First-principles data

crystal & symmetry & case & theory & result \\
\hline
WP2 & C2/m & Cd substituting for W, 1 in 12 & r2SCAN+SOC & DOS near E$_{F}$ (about ±0.4 eV) 0.296 states/eV per atom \\
Pd$_{5}$Au$_{2}$Cu & I4/mmm, tetragonal & neutral v$_\text{Cu}$ center, supercell of 32 atoms & DFT-r2SCAN & DOS near E$_{F}$ (about ±0.4 eV) 1.029 states/eV per atom \\
FeAl$_{5}$ & I4/mcm, tetragonal & In$_\text{Al}$ center (2-fold site), site fraction 1/40 & vdW-DF2 & DOS near E$_{F}$ (about ±0.4 eV) 0.601 states/eV per atom \\
V$_{3}$BC & Cmcm, orthorhombic & - & DFT-r2SCAN & DOS near E$_{F}$ (about ±0.4 eV) 0.403 states/eV per atom; E$_{mix}$ (ref. V$_{3}$C$_{2}$ and V$_{3}$B$_{2}$, both Cmcm) -153.5 meV/atom \\